bare Ru(0001) as against amorphous SiO2 with 4.1 × 10¹⁴ OH/cm², initial uptake of tricarbonyl(trimethylenemethane)ruthenium after the inhibitor CF3COOH (100 Pa; a layer with a one-molecule gap in each cell wherever it stays), precursor at 10 Pa; transition-state theory on r2SCAN+rVV10 (no better than guessing on published processes) (remark: this method missed its lab check on sticking probabilities; first steps on ideal surfaces, not a film's selectivity; one patch of a glass that a learned potential made; the reference surface relaxed to a lower form; the slab has a lower form; this approach missed its lab check on selectivity); log10 of the uptake rate ratio of Ru(0001) to SiO2 at 150 °C -18.3